Computed values

Crystal, Symmetry, Case, Theory, Remark, ¹¹⁹Sn isotropic hyperfine parameter [MHz], ¹¹⁹Sn dipolar hyperfine coupling T (A∥ = a_iso + 2T) [MHz]
rutile SnO2, P42/mnm, "Al on Sn's site next to Ta on Sn's site, charge +1, spin 1/2, about Cs symmetry, nucleus: Sn with 6 O at 2.01 to 2.21 Å, 2.21 Å from the atom with the most spin", r2SCAN on HSE06 geometries, the isotropic part lacks core polarization, 106, 4.59
α-quartz silicon dioxide, -, "Sn–P complex (SnSi–PSi), charge 0, spin 1/2, about C1 symmetry, nucleus: Sn with 4 O at 1.96 to 2.17 Å, part of the defect and with the most spin", DD-PBE0 on HSE06 geometries, the isotropic part lacks core polarization, -16271, -233
silicon-I, -, "Sn–Au complex (SnSi–AuSi), charge 0, spin 1/2, about Cs symmetry, nucleus: Sn with 3 Si at 2.54 to 2.55 Å and 1 Au at 2.67 Å, part of the defect, 3.83 Å from the atom with the most spin", DD-PBE0 on HSE06 geometries, the isotropic part lacks core polarization, 53.8, 9.27